We ran r2SCAN+rVV10 on the reaction Ru(EtCp)* + H2 → RuH(EtCp)* + H* (with that H on an atom that held the fragment) on amorphous TiO2 with 4.1 OH per nm² after the reaction O-H* + Ru(EtCp)(NC4H4) → O-Ru(EtCp)* + pyrrole (cell footprint 1.46 nm²) (remark: not checked against measurements; one patch of a glass that a learned potential made) and found that its surface reaction barrier starting from the adsorbed state is 1.34 eV and its apparent activation energy relative to the separated reactants is 1.05 eV. We ran r2SCAN+rVV10 on the reaction Mo(C6H6)* + H2 → MoH(C6H6·H)* on amorphous WO3 with 4.1 OH per nm² (a model of tungsten's native oxide), carrying the product of Mo(C6H6)2 → Mo(C6H6)* + C6H6 (cell footprint 1.46 nm²) (remark: not checked against measurements; a higher saddle may lie on the way; a lower path may exist; one patch of a glass that a learned potential made; the precursor's own reaction is doubtful; the reference surface relaxed to a lower form; the saddle may be that of another motion; the surface rearranged as it relaxed) and found that its apparent activation energy relative to the separated reactants is 0.90 eV.